First-principles data

O vacancy in amorphous Ga–Zn–O with a cation ratio Ga:Zn of 2:1, 168-atom sample no. 5; HSE06 (relaxed in HSE06) + transition-state theory with r2SCAN prefactors (remark: a learned potential made the glass; not checked against measurements; a lower path may be missing); log10 D (cm²/s) at 100 °C, q = +2 -21.2; log10 D (cm²/s) at 200 °C, q = +2 -17.4; log10 D (cm²/s) at 300 °C, q = +2 -14.9; log10 D (cm²/s) at 400 °C, q = +2 -13.1
MgAg₂In intermetallic (No. 225), (001) top surface, current along [110], single crystal with fully diffuse surfaces; r2SCAN + a Boltzmann size-effect model (remark: not checked against measurements; its bulk resistivity comes from a calculation that missed its lab check; the lattice has imaginary phonons at 295 K in one or more functionals); square-wire resistivity at 295 K and 5 nm linewidth 32.7 micro-ohm cm; square-wire resistivity at 295 K and 10 nm linewidth 19.3 micro-ohm cm; square-wire resistivity at 295 K and 20 nm linewidth 12.4 micro-ohm cm